Within PET-OMAD-S (machine-learned potential), MgC2 (I4/mmm) is found to have a V/N of 12 Å^3/atom. Within MACE-MPA-0 (machine-learned potential), neutral O in an interstitial position in wurtzite GaN (P6$_{3}$mc) (36-atom supercell, Ga-rich conditions) is found to have a formation energy of 1.4 eV. Within DFT-PBE, the (001) surface of Hf2TiN3 (Immm) (18.9 Å film) is found to have a workfunction of 3.7 eV. Within PBE0, Mg2ZnCdCl8 (P-1) (remark: doubtful: it includes the strain energy of another functional's geometry) is found to have a ΔE$_{mix}$ vs. C2/m MgCdCl$_{4}$ and C2/m MgZnCl$_{4}$ of 4.383 meV per atom. a (110)-oriented chalcopyrite CuGaTe$_{2}$ surface (6.5 Å thick layer) was studied in DFT-r2SCAN (remark: doubtful: it includes the strain energy of another functional's geometry), where its surface energy γ equals 0.4 J/m². Within bond-order (force field), a (110)-oriented zinc-blende ZnTe surface (17.3 Å thick layer) is found to have a surface energy γ of 0.7 J/m². When the (110) surface of ZnTe (F-43m) is measured, the surface energy is 0.56 J/m² ((110) face, fracture energy, fracture experiments). Within DFT-r2SCAN, FeTeS (Pmn2$_{1}$) (remark: doubtful: it includes the strain energy of another functional's geometry) is found to have an E$_{f}$ of -0.2 eV per atom. Within DFT-PBE, a (100)-oriented TaNbN$_{2}$ surface (Imm2) (4.4 Å thick layer) is found to have a surface energy γ of 3.0 J/m². Within r2SCANh, YNbO$_{4}$ (P2/c) is found to have a calculated maximum gap around the Fermi energy of 4.711 eV and a calculated highest occupied to lowest unoccupied eigenvalue gap of 4.711 eV. As measured, YNbO4 (C2/c) has an optical gap of 4.1 eV (absorbance spectrum). a (110)-oriented anatase IrO$_{2}$ surface (6.8 Å thick layer) was studied in DFT (LDA), where its DOS within ~0.2 eV of E$_{F}$ equals 0.705 states/eV per atom. a (100)-oriented GeSiO$_{4}$ surface (Pmn2$_{1}$) (8.3 Å thick layer) was studied in PBE0@PBE, where its E$_{vac}$ − E$_{CBM}$ equals 4.9 eV. Within rVV10, a 2D sheet of PbSnO$_{2}$ (I$\bar{4}$m2) (2-layer) is found to have an average nearest-neighbour interatomic distance of 2.269 Å, a thickness between the outermost atoms of 7.551 Å and a mean spacing of neighbouring layers of 5.069 Å. Al$_{2}$InGa$_{3}$N$_{6}$ (C2/m) was studied in r2SCAN+D3(BJ) (remark: doubtful), where its CBM effective mass equals 0.30 m₀. Cu$_{3}$AgO$_{2}$ (R$\bar{3}$m) was studied in DFT-r2SCAN, where its transverse elastic wave velocity in the polycrystal equals 1.203 km/s and its Debye temperature (elastic) equals 168.8 K. a (11$\bar{2}$0)-oriented Al$_{2}$CS surface (R3m) (6.9 Å thick layer) was studied in HSE06@PBE, where its calculated energy band gap equals 2.0 eV. A neutral vacant Al site (2-fold site) in BaFe$_{2}$Al$_{9}$ (P6/mmm) (24-atom simulation cell) was studied in DFT-PBEsol, where its DOS within ~0.4 eV of E$_{F}$ equals 0.605 states/eV per atom, its spin polarisation near the Fermi level equals -12.23 %, its net magnetic moment of the simulation cell (spin only) equals 1.719 μ_B and its maximum site-projected spin moment equals 1.125 μ_B. wurtzite MgS (P6$_{3}$mc) was studied in DFT-PBEsol, where its calculated maximum gap around the Fermi energy equals 3.313 eV and its calculated highest occupied to lowest unoccupied eigenvalue gap equals 3.313 eV. Ga substituting for Sn (next to 2 Ge and 2 Si) in Sn$_{2}$Ge$_{3}$Si$_{3}$ (Cm) (12.5% Ga substitution) was studied in DFT-PBEsol, where its cell parameter a equals 15.20 Å, its cell parameter along the b axis equals 4.025 Å, its lattice parameter c equals 7.092 Å, its avg. dopant–NN distance (4 neighbors) equals 2.448 Å and its relative variation of the volume per atom equals -1.386 %. A neutral Se-on-Mo antisite defect (site 4 of 4) in Mo$_{4}$SSe$_{7}$ (P3m1) (36-atom simulation cell) was studied in DFT (LDA) (remark: doubtful), where its net magnetic moment of the simulation cell (spin only) equals 0.132 μ_B and its maximum site-projected spin moment equals 0.035 μ_B. Zr$_{2}$Ti$_{2}$VN$_{5}$ (Imm2) was studied in DFT-r2SCAN, where its total magnetic moment per atom equals 0.2 Bohr magnetons per atom. The (001) surface of beta-SbO2 (C2/c) (9.1 Å film) was studied in PBE+D3(BJ), where its workfunction equals 5.3 eV. Within RPBE, a neutral vacant Pt site in pyrite-type PtBi$_{2}$ (Pa$\bar{3}$) (24-atom supercell, Bi-rich conditions) (remark: doubtful: it includes the strain energy of another functional's geometry) is found to have a formation energy of 0.6 eV. TaNb$_{2}$C$_{3}$ (P$\bar{3}$m1) was studied in DFT-PBE, where its cell parameter a equals 3.165 Å and its lattice parameter c equals 7.759 Å. Mg$_{3}$ZnGe$_{4}$O$_{12}$ (C2) was studied in DFT-r2SCAN (remark: doubtful: it includes the strain energy of another functional's geometry), where its E$_{f}$ equals -2.2 eV per atom.